{"formula": "gaseous SiCl2I2", "case": "name: dichlorodiiodosilane", "xc": "r2SCAN-D4//ωB97X-D3(BJ)", "remark": "this method's mean absolute error is over its lab check's limit", "vertical ionization potential [eV]": 9.32}
{"formula": "gaseous Zr(OEt)2", "case": "name: diethoxozirconium", "xc": "r2SCAN-D4//ωB97X-D3(BJ)", "remark": "not checked against measurements; a ground state's spin is unsure", "vertical ionization potential [eV]": 5.72, "adiabatic ionization potential [eV]": 5.53, "vertical electron affinity (VEA) [eV]": 0.28, "adiabatic electron affinity EA_ad [eV]": 0.54}
{"formula": "gaseous Si(OH)2(OEt)2", "case": "name: diethoxydihydroxysilane", "xc": "PBE0-D3(BJ)//ωB97X-D3(BJ)", "remark": "not checked against measurements", "vertical ionization potential [eV]": 9.93, "adiabatic ionization potential [eV]": 9.27}
{"formula": "gaseous MoF3Cl2", "case": "name: dichlorotrifluoromolybdenum", "xc": "CCSD(T)//ωB97X-D3(BJ)", "remark": "not checked against measurements; a large triples correction", "vertical ionization potential [eV]": 9.81}
{"formula": "gaseous GeS", "case": "name: germanium monosulfide", "xc": "CCSD(T)//ωB97X-D3(BJ)", "vertical ionization potential [eV]": 10.32}
{"formula": "gaseous Zr(NMe2)2(OH)", "case": "name: bis(dimethylamido)(hydroxo)zirconium", "xc": "B2GP-PLYP-D3(BJ)//ωB97X-D3(BJ)", "remark": "not checked against measurements", "vertical ionization potential [eV]": 5.52, "adiabatic ionization potential [eV]": 5.43, "vertical electron affinity (VEA) [eV]": 0.15, "adiabatic electron affinity EA_ad [eV]": 0.23, "VDE (anion) [eV]": 0.44}
{"formula": "gaseous WCl3(OH)", "case": "name: trichloro(hydroxo)tungsten", "xc": "CCSD(T)//ωB97X-D3(BJ)", "remark": "not checked against measurements", "vertical ionization potential [eV]": 8.02, "adiabatic ionization potential [eV]": 7.68, "vertical electron affinity (VEA) [eV]": 1.12, "adiabatic electron affinity EA_ad [eV]": 2.14, "VDE (anion) [eV]": 2.97}
{"formula": "gaseous GeMe(OH)2", "case": "name: dihydroxo(methyl)germanium", "xc": "CCSD(T)//ωB97X-D3(BJ)", "remark": "not checked against measurements", "vertical ionization potential [eV]": 8.08, "adiabatic ionization potential [eV]": 6.91, "vertical electron affinity (VEA) [eV]": 1.17, "adiabatic electron affinity EA_ad [eV]": 1.89, "VDE (anion) [eV]": 2.57}